| Crystal | Case | Functional | Remark | Result |
|---|---|---|---|---|
| gas-phase dissociation VMe → V + CH3 | - | r²SCAN-D4//ωB97X-D3(BJ) | not checked against measurements; a ground state's spin is unsure | energy required to break the bond at T = 0 K 2.73 eV |
| atomic H on the Ni/Si-terminated NiSi(010) surface | axes b < a < c, 1.7 H atoms/nm², most stable site | r²SCAN+rVV10 on rescaled rev-vdW-DF2 geometries | the same calculation in rev-vdW-DF2 missed its lab check on pure metals | adsorption energy of H relative to ½ H$_{2}$(g) (negative = exothermic) -0.52 eV |
| dried a-SiO$_{2}$ with strained, exposed Si sites and 1.4 free OH/nm² | SiH4 adsorbed, 1.45 nm² cell, gas at 10 Pa | transition-state theory on HSE06-D3(BJ)//r²SCAN+rVV10 | not checked against measurements; one patch of a glass that a learned potential made; the slab has a lower form | log10 of the equilibrium fractional coverage by the intact molecule at 250 °C, ignoring reactions -6.5 |
| HfO2/SiO2 on Si(001) (model 2) | O atom (bonded to 2 Si at 1.63 to 1.67 Å with an angle of 130°; 3.3 Å from the defect's centre; 1.1 Å into the amorphous SiO2 from the Si/SiO2 interface at the channel's lower face) at a Si dangling bond (backed by three Si) (charge 0; spin moment 1 μB; 0.6 Å into the Si from the Si/SiO2 interface at the channel's lower face) in a stack | r²SCAN ΔSCF on HSE06 geometries | atoms' shifts narrowly missed their lab check; one small model of the interface; the mean of any spin-split line | O 1s CLS vs. the average BE in the interior of the defect-free a-SiO$_{2}$ layer atop the channel -1.05 eV |
| surface reaction CH$_{3}$N(CH$_{3}$)CH$_{2}$C(CH$_{2}$)O* + O* ⟶ CH$_{3}$N(CH$_{3}$)CHC(CH$_{2}$)O* + OH* on the Cu(111) slab | - | rev-vdW-DF2 | not checked against measurements | ΔE of reaction with adsorbates at infinite separation -0.16 eV |
| amorphous InZnO_x (In/Zn = 1/3) | Zn atom (bonded to 4 O; 2.85 Å from the defect) at interstitial H (charge -1; as H on metal; nearest metals Zn at 1.6 Å, Zn at 1.9 Å, In at 2.7 Å, Zn at 2.9 Å and Zn at 2.9 Å) | r2SCAN | not checked against measurements; a learned potential made the glass; usually not the lowest form at this charge; includes a lasting rearrangement of the glass; without the cell's charged background, about 0.2 eV higher per unit of positive charge; with the core hole its sign may differ | Zn 1s binding energy shift without final-state effects, relative to the Zn average in the defect-free film 0.29 eV; initial-state Zn 1s core-level binding energy shift relative to the same atom in the defect-free structure 0.06 eV |
| SiF$_{2}$CH$_{3}$* decomposition to CH$_{3}$* + SiF$_{2}$* on an Si-terminated IrSi(011) slab with axes labelled so that b < a < c | - | r²SCAN+rVV10//rev-vdW-DF2 | the same calculation in rev-vdW-DF2 missed its lab check | forward activation barrier from the adsorbed reactant 0.62 eV |
| TiO$_{2}$(101) (anatase, initially bare) after HCl adsorption to a surface coverage of 7.8 per square nanometer | 1.16 nm² cell | HSE06//r²SCAN+rVV10 | - | valence band maximum of the slab's upper half relative to vacuum -8.77 eV; LUMO level of the upper half of the slab relative to vacuum -5.53 eV |